Computed values

Task: estimate the r²SCAN+U result for LuCo(CO3)2 (space group R-3).
Answer: C–O nearest-neighbor distance 1.29 Å, Lu–O nearest-neighbor distance 2.23 Å and Co–O nearest-neighbor distance 2.25 Å

Q: What does r²SCAN give for rhombohedral Hf3ZrNb8 (space group R3m, rhombohedral)?
A: The nearest-neighbour spacing d(Nb–Nb) is 2.75 Å, the Hf–Nb nearest-neighbor distance is 3.22 Å and the Zr–Nb nearest-neighbor distance is 3.24 Å.

Task: estimate the r²SCAN result for tetragonal CaMg3Pd4 (space group P4/mmm, tetragonal).
Answer: Mg–Pd nearest-neighbor distance 2.74 Å and Ca–Pd nearest-neighbor distance 2.89 Å

Task: estimate the r²SCAN+rVV10 result for trigonal Y3BiSb2 (space group P-3m1, trigonal).
Answer: Y–Sb nearest-neighbor distance 3.09 Å and Y–Bi nearest-neighbor distance 3.14 Å

Q: What does r²SCAN+rVV10 give for monoclinic Cs3PaCl7 (space group Cm, monoclinic)?
A: The Pa–Cl nearest-neighbor distance is 2.67 Å and the Cs–Cl nearest-neighbor distance is 3.32 Å.

Q: What does r²SCAN give for orthorhombic Zr3Cu5Al6 (space group Pmmn, orthorhombic)?
A: The Cu–Al nearest-neighbor distance is 2.43 Å, the nearest-neighbour spacing d(Cu–Cu) is 2.56 Å, the Zr–Al nearest-neighbor distance is 2.86 Å and the Zr–Cu nearest-neighbor distance is 2.87 Å.

Q: What does r²SCAN give for hexagonal Zr6CoIn2 (space group P-62m, hexagonal)?
A: The Zr–Co nearest-neighbor distance is 2.58 Å and the Zr–In nearest-neighbor distance is 3.03 Å.

Q: What does r²SCAN+rVV10 give for Tm2NCl3 (space group C2/m)?
A: The Tm–N nearest-neighbor distance is 2.19 Å and the Tm–Cl nearest-neighbor distance is 2.69 Å.

Q: What does r²SCAN give for monoclinic Gd(SO4)Cl (space group P21/c, monoclinic)?
A: The S–O nearest-neighbor distance is 1.46 Å, the Gd–O nearest-neighbor distance is 2.29 Å and the Gd–Cl nearest-neighbor distance is 2.76 Å.

Task: estimate the r²SCAN result for cubic La4MnGa12 (space group Im-3m, cubic).
Answer: Mn–Ga nearest-neighbor distance 2.73 Å, nearest-neighbour spacing d(Ga–Ga) 2.83 Å and La–Ga nearest-neighbor distance 3.16 Å

Task: estimate the r²SCAN result for monoclinic K3Sc2NpS6 (space group C2/m, monoclinic).
Answer: Sc–S nearest-neighbor distance 2.64 Å, Np–S nearest-neighbor distance 2.80 Å and K–S nearest-neighbor distance 3.09 Å

Q: What does r²SCAN give for monoclinic copper(II) tantalate (space group C2/m, monoclinic)?
A: The Ta–O nearest-neighbor distance is 1.80 Å and the Cu–O nearest-neighbor distance is 1.89 Å.

Q: What does r²SCAN+rVV10 give for Ba2CuUS5 (space group Cmc21)?
A: The Cu–S nearest-neighbor distance is 2.27 Å, the U–S nearest-neighbor distance is 2.54 Å and the Ba–S nearest-neighbor distance is 3.00 Å.

Task: estimate the r²SCAN result for hexagonal HfIr6Si4 (space group P-6m2, hexagonal).
Answer: Ir–Si nearest-neighbor distance 2.35 Å and Hf–Ir nearest-neighbor distance 2.99 Å

Task: estimate the r²SCAN result for orthorhombic Yb2CuGe6 (space group Amm2, orthorhombic).
Answer: Cu–Ge nearest-neighbor distance 2.34 Å, nearest-neighbour spacing d(Ge–Ge) 2.47 Å and Yb–Ge nearest-neighbor distance 2.99 Å

Task: estimate the r²SCAN result for Ca2RhPtSn4 (space group Amm2).
Answer: Rh–Sn nearest-neighbor distance 2.73 Å, Pt–Sn nearest-neighbor distance 2.78 Å, Ca–Rh nearest-neighbor distance 3.02 Å and Ca–Pt nearest-neighbor distance 3.04 Å

Task: estimate the r²SCAN result for Nb4CuSi (space group P4/mcc).
Answer: nearest-neighbour spacing d(Cu–Cu) 2.51 Å, nearest-neighbour spacing d(Si–Si) 2.51 Å and Nb–Si nearest-neighbor distance 2.65 Å

Q: What does r²SCAN give for orthorhombic Y6Ni2Ag (space group Immm, orthorhombic)?
A: The nearest-neighbour spacing d(Ni–Ni) is 2.32 Å, the Y–Ni nearest-neighbor distance is 2.74 Å and the Y–Ag nearest-neighbor distance is 3.00 Å.

Task: estimate the r²SCAN result for cubic ZrFe4P12 (space group Im-3, cubic).
Answer: Fe–P nearest-neighbor distance 2.22 Å and Zr–P nearest-neighbor distance 2.92 Å

Task: estimate the r²SCAN+rVV10 result for monoclinic C11H11F3O4 (space group C2, monoclinic).
Answer: H–O nearest-neighbor distance 0.98 Å, C–H nearest-neighbor distance 1.08 Å, C–F nearest-neighbor distance 1.34 Å, nearest-neighbour spacing d(C–C) 1.38 Å and C–O nearest-neighbor distance 1.41 Å

Q: What does r²SCAN give for orthorhombic Sc8RhSn2 (space group Immm, orthorhombic)?
A: The Sc–Rh nearest-neighbor distance is 2.57 Å, the Sc–Sn nearest-neighbor distance is 3.10 Å and the nearest-neighbour spacing d(Sc–Sc) is 3.14 Å.

Q: What does r²SCAN give for tetragonal TaPd2Zn (space group P4/mmm, tetragonal)?
A: The Pd–Zn nearest-neighbor distance is 2.65 Å and the Ta–Pd nearest-neighbor distance is 2.82 Å.

Q: What does r²SCAN give for monoclinic Ca2RuSn2 (space group C2/m, monoclinic)?
A: The Ru–Sn nearest-neighbor distance is 2.61 Å, the Ca–Sn nearest-neighbor distance is 3.14 Å and the Ca–Ru nearest-neighbor distance is 3.22 Å.

Q: What does r²SCAN give for tetragonal InGaSn (space group I4mm, tetragonal)?
A: The Ga–Sn nearest-neighbor distance is 3.07 Å and the In–Ga nearest-neighbor distance is 3.09 Å.